Calculated properties

When Cs2PdO2 [Immm, No. 71] is calculated with DFT (PBEsol), the hole conductivity effective mass (directional harmonic mean) is 1.317 mₑ, the Hill shear modulus is 24.87 GPa, the polycrystalline Young's modulus (Hill) is 65.30 GPa, the Poisson's ratio (Voigt–Reuss–Hill average) is 0.313 and the isotropic aggregate VP is 3.653 km/s. We ran SOGGA11 on Sc6TeO12 [R-3, No. 148] (remark: doubtful) and found that its hole conductivity effective mass (directional harmonic mean) is 6.608 mₑ. We ran HISS on Rb3MnCl5 [I4/mcm, No. 140] (remark: doubtful) and found that its hole conductivity effective mass (directional harmonic mean) is 2.082 mₑ. When CdCN2 [R-3m, No. 166] is calculated with vdW-DF-cx (remark: doubtful), the hole conductivity effective mass (directional harmonic mean) is 0.689 mₑ. When Sn2CdO3 [Pmn21] is calculated with SCAN, the hole conductivity effective mass (directional harmonic mean) is 0.432 mₑ. We ran DFT (PBEsol) on Be2SeS [P-4m2, No. 115] and found that its hole conductivity effective mass (directional harmonic mean) is 0.406 mₑ. When CoSb2-type IrN2 (uniaxially strained by -1% along [010]) is calculated with GLLB-SC, the hole conductivity effective mass (directional harmonic mean) is 0.386 mₑ. We ran N12 on Cs2SeI6 [Fm-3m] (remark: doubtful) and found that its hole conductivity effective mass (directional harmonic mean) is 0.899 mₑ. We ran rSCAN on Ba2BiTaO6 [Pmm2, No. 25] (uniaxially strained by -1% along [010]) (remark: doubtful) and found that its hole conductivity effective mass (directional harmonic mean) is 1.119 mₑ. When Sc3AlGaN5 [Imm2, No. 44] is calculated with rMS-RPBEl, the hole conductivity effective mass (directional harmonic mean) is 0.423 mₑ. When C8H7BrO2 [P-1] (+2% biaxial strain in the (001) plane) is calculated with rVV10 (remark: doubtful), the hole conductivity effective mass (directional harmonic mean) is 3.328 mₑ. When AgCrP2S6 [P2/c] (+1.2% uniaxial strain along [001]) is calculated with rev-vdW-DF2 (remark: not the ground state; doubtful), the hole conductivity effective mass (directional harmonic mean) is 1.174 mₑ.